Calculated properties

Ta(NMe2)5 adsorbed on bare Ru(0001), coverage 0.99 per nm², intact by r²SCAN+rVV10 (remark: at best metastable, as a reacted form is lower in r2SCAN+rVV10) => shortest interfacial Ta-Ru bond, adsorbate Ta to substrate Ru 2.73 Å, shortest interfacial C-Ru bond, adsorbate C to substrate Ru 2.43 Å, shortest interfacial N-Ru bond, adsorbate N to substrate Ru 2.18 Å, shortest interfacial H-Ru bond, adsorbate H to substrate Ru 1.94 Å, maximum adsorption-induced Ta–N bond length change 0.276 Å, maximum adsorption-induced C–H bond length change 0.033 Å